Calculated properties

[hybrid DFT (HSE06)] CdZn2As2 (space group R-3m) (remark: doubtful: it includes the strain energy of another functional's geometry): formation energy from the elements = -0.02 eV atom⁻¹